Calculated properties

compound  space group  case  theory  remark  electron effective mass [m_e]  experiment
alpha-lithium aluminate  R-3m, No. 166  +1.5% equibiaxial strain in (0001)  PBE+D4  -  0.50  -
Ga4TeSe3  P3m1, No. 156  uniaxial [11-20] strain of -2.4%  PBE+rVV10L  doubtful  0.09  -
ScYAl2O6  P-3m1  -0.8% biaxial strain in the (11-20) plane  PBEsol  -  0.43  -
Cs2AgInCl6  Fm-3m  on the lattice of Cs2AgInBr6  r²SCAN+D3(BJ)+SOC  -  0.31  -
germanium dioxide  Pccn, No. 56  -  PBEsol  -  0.40  -
Mg4SSeTe2  Pm, No. 6  -  PBE  -  0.21  -
silica  P6322, No. 182  +1.5% equibiaxial strain in (11-20), other strain components zero  r2SCAN  -  0.57  SiO2 (amorphous): electron mass 0.5 m_e (film, tunnelling effective mass, thermally grown thin oxide, Fowler-Nordheim tunnelling)
Ge4S2SeTe  Pm, No. 6  -  rev-vdW-DF2  doubtful  0.30  -